First-principles data

r2SCAN on HSE06 geometries predicts that N on O's site next to Na on Zn's site in wurtzite ZnO in P63mc (charge +2, spin 1, about C1 symmetry, nucleus: Zn with 3 O at 1.93 Å and 1 N at 2.08 Å, 2.08 Å from the atom with the most spin) has a quadrupole coupling constant of ⁶⁷Zn of 30.8 MHz and a ∫(ρ↑ − ρ↓) dV over the atom's Voronoi cell of 0.056 electrons.